DFT results

Within LDA, Nb4Ta2C3 (C2/m, #12) is found to have a volume per atom of 14 Å³ per atom. Within SevenNet-0 (machine-learned potential), a L12 Pd3La(111) slab (4.9 Å thick layer) is found to have an E_surf of 0.9 J/m2.